First-principles data

hexagonal ytterbium nickel boride YbNi$_{4}$B in P6/mmm, Pd on the Ni site (Pd$_\text{Ni}$) (6-fold site), site fraction 1/24 by r²SCAN (remark: 4f moments left out) → density of states within about 0.4 eV of the Fermi level 0.737 states/eV per atom, net spin moment of the cell 0.000 μB, largest spin moment on one atom 0.001 μB
orthorhombic TiAl$_{2}$ intermetallic in Cmmm, Co on the Al site (Co$_\text{Al}$) (site 3 of 3), site fraction 1/24 by r²SCAN → lattice constant a 3.892 Å, lattice constant b 12.02 Å, lattice constant c 3.986 Å, mean distance from the doped site to its 12 nearest neighbours 2.750 Å, change in volume per atom -1.139 %
Ta3MnRu2 in P4/mmm, (110) surface, 6.4 Å film by GGA-PBEsol → surface energy 2.8 J/m²
L12 NbRu$_{3}$(311) surface in Pm-3m, d$_{slab}$ = 4.6 Å by GGA-PBEsol → surface energy 3.1 J/m²